| formula | symmetry | functional | interband ε2 (0.5 eV) | interband ε2 (0.75 eV) | interband ε2 (1 eV) | interband ε2 (1.25 eV) | interband ε2 (1.5 eV) | interband ε2 (2 eV) |
|---|---|---|---|---|---|---|---|---|
| HfTa5Mn4 | P4/mmm | r2SCAN meta-GGA | 53 | 29 | 27 | 25 | 30 | 31 |